Calculated properties

matlockite PbFCl / r2SCAN (remark: without LO-TO splitting) / top zone-centre optical mode: 293 cm⁻¹
CdLi$_{2}$SiSe$_{4}$ (I-4, No. 82) / MACE-MPA-0 (machine-learned potential) (remark: without LO-TO splitting) / top zone-centre optical mode: 370 cm⁻¹
omega-phase Ti, biaxial ε$_{∥}$ = -1.6%, (11-20) plane / EAM (force field) (remark: without LO-TO splitting) / top zone-centre optical mode: 288 cm⁻¹
CdZnBi4 (F222) / PET-OMat-S (machine-learned potential) (remark: without LO-TO splitting) / top zone-centre optical mode: 127 cm⁻¹